Q: What does r2SCAN on HSE06 geometries give for V_Ga in monoclinic gallium sesquioxide (charge +2, spin 3/2, on the Ga site with 4 O at a mean 1.84 Å, about C1 symmetry, nucleus: Ga with 6 O at 1.90 to 2.11 Å, 1.98 Å from the atom with the most spin) (remark: a lower, rearranged state exists; the state is in doubt; the ground state is unsure; the isotropic part lacks core polarization; in a test radical the isotropic part was over 25% off the all-electron value)?
A: The ⁶⁹Ga isotropic hyperfine coupling is -28.8 MHz and the dipolar hyperfine coupling T(⁶⁹Ga) (A∥ = A_iso + 2T) is -0.43 MHz.

Q: What does rev-vdW-DF2 give for the H-transfer step from adsorbed CH3N(CH)CH2CN(CH2)CH3 to the Co(0001) surface, CH3N(CH)CH2CN(CH2)CH3* → CH3N(CH)CH2CN(CH)CH3* + H* (remark: this method missed its lab check; the program warned about an electronic state)?
A: The energy barrier for the surface reaction from the adsorbed initial state is 0.43 eV.

Task: estimate the LAK on r2SCAN geometries result for a Ga atom (bonded to 4 O; 3.56 Å from the defect) at interstitial H (charge -1; as a hydroxyl; nearest metals Zn at 2.4 Å, Zn at 2.5 Å, In at 2.7 Å, In at 2.8 Å and Ga at 3.2 Å) in amorphous InGaZnO4 (cooled at 270 K/ps) (remark: such values missed their lab check; a learned potential made the glass; metals trap two of the electrons, and in HSE06 such forms are almost never as stable as charge +1).
Answer: quadrupole interaction constant C_Q of the ⁷¹Ga nucleus -19.5 MHz

Task: estimate the ωB97M(2) with measured sublimation enthalpies result for the reaction 1/2 [RhCl(CO)2]2(g) + 3/2 H2O2(g) → Rh(s) + 2 CO2(g) + HCl(g) + H2O(g) (remark: the same calculation in ωB97M-V missed its lab check).
Answer: reaction enthalpy ΔH at T = 298 K -5.21 eV

Task: estimate the ωB97X-D3(BJ) result for gaseous Rh(CH3N(CH3)NH)(CH2CHCH2)2.
Answer: molecular dipole moment 2.31 D

Task: estimate the hybrid DFT (HSE06) result for one F atom replacing one O atom in amorphous In-Ga-Zn oxide (In:Ga:Zn atomic ratio 4:1:1) (on O site, pre-defect bond distances 2.07 Å to Ga and 2.18/2.19/2.20 Å to In, EC − EF = 0, w.r.t. ½F2 and ½O2) (remark: a learned potential made the glass; not checked against measurements; one site in one model).
Answer: E^f (q = +1) -1.58 eV and E^f (q = -1) 1.97 eV

Q: What does DFT (LDA) give for TiO2 in the rutile structure ((100) film at +0.5% biaxial strain, space group Pnnm, the ideal rutile cell's axes) (remark: the same calculation in r2SCAN+rVV10 missed its lab check; r2SCAN+rVV10 missed a lab check of how strain shifts anatase's soft mode; undoped rutile TiO2 comes out much too soft)?
A: The soft-mode wavenumber along a is 126 cm⁻¹, the frequency of the soft mode polarized along b is 117 cm⁻¹, the soft phonon frequency for polarization along c is 107 cm⁻¹, the proportion of the ionic dielectric response along a arising from the soft phonon is 0.98, the fraction of the b-axis ionic permittivity due to the soft mode is 0.98 and the relative contribution of the soft mode to the lattice dielectric constant along c is 1.

Q: What does PBE0-D3(BJ)//ωB97X-D3(BJ) give for the gas-phase dissociation BrCN → CBr + N (parent molecule: cyanogen bromide) (remark: not checked against measurements)?
A: The BDE(0 K) is 8.01 eV.

Q: What does r2SCAN-D4//ωB97X-D3(BJ) give for the gas-phase reaction MoH2Cp2 + Si(NH2)4 → MoH(NH2)Cp2 + SiH(NH2)3 (second reactant: a molecular model of an amino group; surface modeled: silicon nitride) (remark: not checked against measurements)?
A: The enthalpy barrier at 298 K with respect to the free reactants on the singlet potential energy surface is 206.9 kJ/mol.

Task: estimate the RPBE on r2SCAN geometries result for substitutional Pt on the Ni sublattice at an anti-phase boundary on (112) in NiAl (nickel monoaluminide) (Pm-3m) (R = 1/2[11-1]) (remark: not checked against measurements).
Answer: segregation energy at the site closest to the fault plane (negative = bound) -0.303 eV

Task: estimate the rev-vdW-DF2 result for the band of the rock of NH2 bonded to Si (the lower in wavenumber of 2 such; 2 modes per cell) at the reacting site after the step N-H* + SiMe3(NMe2) → N-SiMe2(NMe2)* + CH4 on β-Si3N4(0001) with NH2 and NH coverages of 6.0 and 6.0 nm⁻² (in-plane cell area of 1.5 nm²) (remark: such values missed their lab check in r2SCAN+rVV10; the product may have lower forms; less sure, as it couples to atoms that were held).
Answer: intensity-weighted centroid of the harmonic frequencies 851 cm⁻¹

Task: estimate the DFT (r2SCAN) result for O_i in Mo3Al (Pm-3n) (energetically preferred site, O with 1 Al and 3 Mo neighbors, H2O as the O source, H2 released) (remark: not checked against measurements).
Answer: dissolution energy neglecting zero-point vibrations 2.42 eV and ZPE-corrected solution energy 2.23 eV

Task: estimate the HISS result for a Si dangling bond (three O back bonds) near the interface of SiO2 with the polar faces of 4H-SiC (4.6 Å into the amorphous SiO2 from interface 1, the Si face, (0001), of 4H-SiC against SiO2, total charge 0, reaction: Si-F + H2O → Si-OH + HF) (remark: one path at one site in one model; the bonds that change differ from those named; an end point may not be fully relaxed; not checked against measurements).
Answer: activation energy of the forward reaction 1.66 eV, barrier height for the reverse reaction 1.25 eV and ΔE = E_final − E_initial 0.41 eV

Task: estimate the transition-state theory on optB88-vdW//r2SCAN+rVV10 result for MoCl5 adsorbed on a full inhibitor layer of aniline (bound by aniline + OH* → C6H6N* + H2O; 2.3 per nm²), less one molecule per cell, on hydroxylated m-ZrO2(-111) slab carrying 4.5 bridging OH per nm² (surface cell area 1.33 nm², p = 10 Pa) (remark: not checked against measurements; with estimated vibrations).
Answer: log10 of the fractional coverage of physisorbed or chemisorbed intact molecules in equilibrium with the gas at 400 °C, not counting reactions 0.0

Q: What does ωB97M-V//r2SCAN+rVV10 give for TiCl4 on AlN(10-10) (F on every top Al, H on every top N, one each) (undissociated, 1.08 molecules/nm²) (remark: not checked against measurements)?
A: The electronic adsorption energy ΔE_ads, exothermic negative is -0.89 eV.

Task: estimate the RPBE//rev-vdW-DF2 result for the reaction Ni(CH2CHCH)(Cp)* → Ni(Cp)* + CH2CHCH* on Ni-terminated δ-Ni2Si(100) (axes b < a < c) (remark: this method puts whole depositions too far uphill).
Answer: reaction energy relative to isolated adsorbed species, without coadsorbate interactions -0.13 eV

Q: What does transition-state theory on optB88-vdW//r2SCAN+rVV10 give for the reaction RuCpEt(CO)2 → C9H9O2Ru* + H* (by C-H scission; RuCpEt(CO)2 = dicarbonyl(cyclopentadienyl)(ethyl)ruthenium) at a full inhibitor layer of (dimethylamino)trimethylsilane (bound by SiMe3(NMe2) → SiC5H14N* + ½ H2; 1.9 per nm²) on Ru(0001) (clean surface) (surface cell area 1.57 nm², p = 10 Pa) (remark: not checked against measurements; an unconfirmed saddle; assumes that the H is carried off; the inhibitors move aside, over an unknown barrier; with estimated vibrations)?
A: The log10 of the net rate per site in s⁻¹ at 150 °C, ignoring competing reactions is -5.6, the log10 of the net rate per site in s⁻¹ at 250 °C, ignoring competing reactions is -5.1 and the log10 of the net rate per site in s⁻¹ at 350 °C, ignoring competing reactions is -4.8.

Task: estimate the TASK on r2SCAN geometries result for Zr-doped InGaZnO4 (R3m, 6.25% of Zn sites, 7.7×10²⁰ cm⁻³) (Ga and Zn on separate crystal planes, periodically arranged neutral dopants, cell fixed to the undoped r2SCAN one, spin-orbit interaction omitted) (remark: the same calculation in HSE06 missed its lab check).
Answer: rigid-band blue shift of the absorption edge of the undoped host at the same electron density 1.362 eV, m*e,opt of the undoped host in the RBA at matched carrier density 0.507 m₀ and bare plasma frequency ωp of the pristine host under rigid-band n-type doping to the same carrier density 2.04 eV

Q: What does HSE06 on r2SCAN geometries give for a Ga atom (bonded to 5 O; 3.82 Å from the defect) at interstitial H (charge -1; as a hydroxyl; nearest metals Zn at 2.4 Å, Ga at 2.5 Å, In at 2.5 Å, In at 3.0 Å and Ga at 3.2 Å) in amorphous In-Ga-Zn oxide (In:Ga:Zn = 2:2:1) (remark: such values missed their lab check; a learned potential made the glass; it may ionize in a larger cell; metals trap two of the electrons, and in HSE06 such forms are almost never as stable as charge +1)?
A: The quadrupole interaction constant C_Q of the ⁷¹Ga nucleus is -10.2 MHz.

Task: estimate the optB88-vdW//rev-vdW-DF2 result for CH2CH(CH2)O on Mo(321) (remark: the same calculation in rev-vdW-DF2 missed its lab check).
Answer: formation energy relative to CH4(g), H2O(g) and H2(g) 0.85 eV

Q: What does transition-state theory on r2SCAN+rVV10 (no better than guessing on published processes) give for the initial uptake of (2,4-dimethylpentadienyl)(ethylcyclopentadienyl)ruthenium after the inhibitor butanal (100 Pa; a layer with a one-molecule gap in each cell wherever it stays) on clean (0001) surface of ruthenium in comparison with amorphous SiO2 bearing 4.1 OH per square nanometer (partial pressure of the precursor: 10 Pa) (remark: this method missed its lab check on sticking probabilities; first steps on ideal surfaces, not a film's selectivity; one patch of a glass that a learned potential made; the slab has a lower form; this approach missed its lab check on selectivity; uptake on Ru(0001) may be too high; uptake on SiO2 is rough)?
A: The log10 uptake rate on Ru(0001) minus log10 uptake rate on SiO2 at 250 °C is 5.2 and the log10 uptake rate on Ru(0001) minus log10 uptake rate on SiO2 at 350 °C is 3.4.

Q: What does r2SCAN-D4//ωB97X-D3(BJ) give for the gas-phase dissociation CNMe → CH2NC + H (parent molecule: methyl isocyanide) (remark: not checked against measurements)?
A: The BDE(0 K) is 3.75 eV.

Task: estimate the LAK on r2SCAN geometries result for Bi-doped 3C-SiC (F-43m, 7.6×10²⁰ cm⁻³, 1.56% of C sites substituted) (neutral dopants in a periodic supercell, undoped r2SCAN lattice parameters, without SOC) (remark: not checked against measurements).
Answer: EF − EC (undoped host with the same number of electrons in jellium) 0.411 eV

Task: estimate the LDA on PBEsol geometries result for rhodium atoms randomly occupying silicon lattice sites in RhSi (rhodium monosilicide) (Pnma) (Si-site fraction 12%, overall site fraction 6.0/100) (remark: many defects may have changed form on relaxing; a cell changed shape, which a film might not allow).
Answer: electronic density of states at the Fermi energy, N(EF) 0.45 states/(eV atom)

Q: What does B2GP-PLYP-D3(BJ)//ωB97X-D3(BJ) give for the RuH(CO) + H⁻ channel of DEA to gaseous RuH2(CO) (remark: not checked against measurements)?
A: The reaction threshold energy from thermochemistry at 0 K is 2.37 eV.

Q: What does r2SCAN ΔSCF on r2SCAN+rVV10 geometries give for a Hf atom (in C6H20GeHfN3O3; bonded to 3 N and O, and to O of the surface) of the adsorbed product of the step Ge-O-H* + Hf(NMe2)4 → Ge-O-Hf(NMe2)3* + HNMe2 (earlier: GeCl4 binds at O-H and loses Cl as HCl, then H2O replaces the grafted group's Cl with OH, releasing HCl (three times)) on α-cristobalite SiO2(101) slab with single (Q3) silanols at a coverage of 4.9 nm⁻² (0.61 nm⁻² coverage) (remark: not checked against measurements; the product may have lower forms; less sure for a transition metal in a compound)?
A: The change in hafnium 4f7/2 binding energy from Hf bound to 4 N in tetrakis(dimethylamino)hafnium gas is 0.62 eV, the initial-state part of the Hf 4f7/2 shift (relative to Hf bonded to 4 N in gaseous Hf(NMe2)4) is 1.07 eV and the final-state (screening) part of the Hf 4f7/2 shift (relative to Hf bonded to 4 N in gaseous Hf(NMe2)4) is -0.45 eV.

Q: What does DFT (r2SCAN) give for a Ga atom (bonded to 4 O; 3.14 Å from the defect) at an O vacancy (charge 0; the missing O was bonded to 2 Ga and 1 Zn; nearest metals Ga at 1.4 Å, Ga at 1.6 Å, Zn at 1.7 Å, Ga at 3.1 Å and Ga at 3.5 Å) in amorphous oxide with a metal composition of In:Ga:Zn = 1:1:4 (remark: not checked against measurements; a learned potential made the glass; with the core hole its sign may differ)?
A: The initial-state ΔBE(Ga 1s) vs. the Ga mean in the defect-free film is -0.07 eV and the defect-induced initial-state shift in the Ga 1s binding energy of the same atom is 0.12 eV.

Q: What does HSE06 on r2SCAN geometries give for an O atom (of a hydroxyl; neighbours Zn at 2.04 Å (which has 5 O), Zn at 2.09 Å (4 O), In at 2.15 Å (6 O); H at 1.028 Å; 1.03 Å from the defect) at interstitial H (charge +1; as a hydroxyl; nearest metals Zn at 2.5 Å, Zn at 2.7 Å, In at 2.7 Å, Zn at 2.7 Å and Ga at 2.8 Å) in amorphous oxide with a metal composition of In:Ga:Zn = 1:3:6 (remark: such values missed their lab check; a learned potential made the glass; includes a lasting rearrangement of the glass; the sign means little, as η is near 1)?
A: The oxygen-17 quadrupolar coupling C_Q is 3.96 MHz and the quadrupolar asymmetry is 0.75.

Task: estimate the DFT-PBEsol result for self-diffusion along a symmetrical (10-12)[1-210] tilt grain boundary in hexagonal close-packed titanium (remark: the same calculation in r2SCAN missed its lab check; not relaxed in its magnetic state).
Answer: Em of the Ti vacancy along [1-210] 0.45 eV and Em of the Ti vacancy along [10-1-1] 0.59 eV

Task: estimate the PBEsol + Landauer transport result for Ni substituting for Si at the asymmetric 104° grain boundary (2 -3 5)/(-1 0 -1) in MnP-type NiSi (lowest arrangement found, 6.33 antisite atoms per nm²) (remark: the same calculation in r2SCAN missed its lab check on pure metals' clean boundaries; includes any change in the boundary's own structure; may depend on the cell's size; may not be converged).
Answer: ΔγGB (specific resistance change from the clean GB) 0.76 fΩ m²

Q: What does DFT (r2SCAN) give for a regular Si-Si bond with added 2 H near the interface of nitrided SiO2 on Si(001) (d_int = 1.2 Å (in Si, from interface #1)) (remark: one site in one model; this method missed its lab check)?
A: The silicon-hydrogen bond length, charge state 0 is 1.502 Å, the harmonic Si-H stretch wavenumber, charge state 0 is 2085 cm⁻¹, the anharmonic ν̃(Si–H) stretch, charge state 0 is 2003 cm⁻¹, the Si-D stretch frequency in the harmonic approximation, charge state 0 is 1500 cm⁻¹ and the Si-D stretch frequency including anharmonicity, defect charge 0 is 1458 cm⁻¹.

Task: estimate the HSE06 on r2SCAN+rVV10 geometries result for Pca2₁ ZrO2 with 6.25% Bi on cation sites, compensated by vacancies on 1.56% of O sites (zero stress, one Zr30Bi2O63 SQS supercell, coherent switching, oxygen moving across the cation planes, Pbcm pathway).
Answer: calculated band gap (at the transition state) 3.70 eV